Calculated properties

thermal ALD of MoSi2 on Si-terminated hexagonal MoSi2(10-11) from Mo((CH3)3CN)2(N(CH3)2)2, then SiCl4, then H2, doses: 10 Pa for 2 s then 100 Pa for 10 s then 100 Pa for 10 s, with 5 s purges by a mean-field microkinetic model on r²SCAN+rVV10//rev-vdW-DF2 (worse than guessing on published processes) (remark: this model missed its lab check; growth from the precursor alone may be false; the model has no sink for the precursor's carbon, so any that stays limits growth; some by-products' volatility is assumed; saturation is unsure, as dense layers rebuild the surface; no growth of MoSi2, with solid C favoured; that may be false, as this functional puts deposition too far uphill; not yet steady) -> net Mo loading per cycle at T = 200 °C 0.13 atoms/nm², net Si loading per cycle at T = 200 °C 0.017 atoms/nm²
MoO2Cl2/Al(CH3)3 thermal ALD process for Mo on Mo(321), doses: 10 Pa for 2 s then 100 Pa for 10 s, with 5 s purges by a mean-field microkinetic model on rev-vdW-DF2 (worse than guessing on published processes) (remark: this model missed its lab check; every site acts as a step edge in the model; crowding rests on a rough rule; saturation is unsure, as dense layers rebuild the surface; no growth of Mo, with solid C favoured; that may be false, as this functional puts deposition too far uphill) -> net Mo loading per cycle at T = 100 °C 0.0069 atoms/nm²
thermal ALD of Mo5Si3 on Si-terminated Mo5Si3(110) from MoF5, then SiHCl3, then H2, doses: 10 Pa for 2 s then 100 Pa for 10 s then 100 Pa for 10 s, with 5 s purges by a mean-field microkinetic model on rev-vdW-DF2 (worse than guessing on published processes) (remark: this model missed its lab check; growth from the precursor alone may be false; saturation is unsure, as dense layers rebuild the surface; no growth of Mo5Si3; that may be false, as this functional puts deposition too far uphill) -> net Mo loading per cycle at T = 200 °C 0.00 atoms/nm², net Si loading per cycle at T = 200 °C 0.00 atoms/nm², net Mo loading per cycle at T = 300 °C 0.00 atoms/nm², net Si loading per cycle at T = 300 °C -0.0053 atoms/nm²